Li3Zn4NbS8 (space group No. 3) / r²SCAN / shear modulus 22 GPa / Young's modulus 56 GPa
Sc7W3O20 (space group No. 18) / r²SCAN+U / shear modulus 74 GPa / Young's modulus 196 GPa
Sc2Zr3Pb2B8 (space group No. 187) / PBEsol / shear modulus 99 GPa / Young's modulus 238 GPa
Bi2Zr5O13 (space group No. 14) / r²SCAN / shear modulus 60 GPa / Young's modulus 153 GPa
Mo3Ge2N2 (space group No. 187) / r²SCAN / shear modulus 108 GPa / Young's modulus 280 GPa
CePmN2 (space group R-3m) / r²SCAN / shear modulus 92 GPa / Young's modulus 226 GPa
Mg5Co2Ti7N14 (space group No. 12) / r²SCAN / shear modulus 151 GPa / Young's modulus 368 GPa
MoPd2 (space group No. 10) / r²SCAN / shear modulus 84 GPa / Young's modulus 224 GPa
Mg3Pt6Ga2Pb (space group No. 139) / r²SCAN / shear modulus 39 GPa / Young's modulus 101 GPa
Ag7Hg4AlSn3MoTe8Se8 (space group P1) / r²SCAN+rVV10 / shear modulus 12 GPa / Young's modulus 32 GPa
HgSbAs (space group No. 160) / r²SCAN+D4 / shear modulus 9 GPa / Young's modulus 23 GPa
LuO(OH) (space group No. 62) / r²SCAN / shear modulus 39 GPa / Young's modulus 87 GPa
CsRbBa2Hf2Ta2O12 (space group No. 115) / r²SCAN / shear modulus 112 GPa / Young's modulus 277 GPa
BaTe2O7 (space group P212121) / r²SCAN / shear modulus 29 GPa / Young's modulus 78 GPa
TiGeO4 (space group Cmmm) / r²SCAN+rVV10 / shear modulus 133 GPa / Young's modulus 339 GPa
Hg2Al2S5 (space group No. 5) / r²SCAN / shear modulus 19 GPa / Young's modulus 49 GPa